{"compound": "aluminum nitride", "system": "calcium–zirconium complex (Ca_Al–Zr_Al), charge +1, spin 1/2, about C1 symmetry, nucleus: N with 4 Al at 1.85 to 1.91 Å, 2.78 Å from the atom with the most spin", "method": "HSE06", "principal component of A(¹⁴N) with the smallest absolute value [MHz]": 0.34, "intermediate-magnitude principal value of the ¹⁴N hyperfine tensor [MHz]": 0.35, "principal ¹⁴N hyperfine coupling constant of largest magnitude [MHz]": 9.60, "core contribution to A_iso(¹⁴N) [MHz]": -2.92}